First-principles data

* AuAg2In2 in Fmm2: GGA-PBEsol density of states within about 0.4 eV of the Fermi level 0.292 states/eV per atom
* SrAu2ZnSn in I-4m2, neutral Sn-on-Au antisite, 25-atom cell: HSE density of states within about 0.4 eV of the Fermi level 0.351 states/eV per atom
* B4NP2As in Cm, (010) face, thickness t = 4.6 Å: GGA-PBEsol work function 5.72 eV
* FrCdI3 in C2/m, (110) face, thickness t = 17.4 Å: HSE mean distance to the nearest neighbour 3.021 Å, distance between the film's outermost nuclei 16.59 Å, shortest distance between two atoms 2.711 Å
* Cr23C6 in Fm-3m, Be substituting for Cr (12-fold site), 1 in 23: SevenNet-l3i5 (machine-learned potential) substitution energy -0.50 eV
* ScAl2N3 in P3m1: GGA-PBEsol lattice constant a 3.235 Å, lattice constant c 15.42 Å
* Ga-III, (110) face, thickness t = 18.0 Å: r²SCAN work function 4.42 eV; vs measured: Ga (Cmce): work function 4.12 eV (photoelectric)
* HoOF in R-3m: HSEsol largest spin moment on one atom 3.951 μB